compound	symmetry	method	remark	result
CrCl6	P-31m	rev-vdW-DF2	-	density of states within about 0.2 eV of the Fermi level 0.778 states/eV per atom; largest spin moment on one atom 0.950 μB
Be2ZnS2Se	C222	r2SCAN	doubtful	hole mass (harmonic mean over directions) 0.499 m_e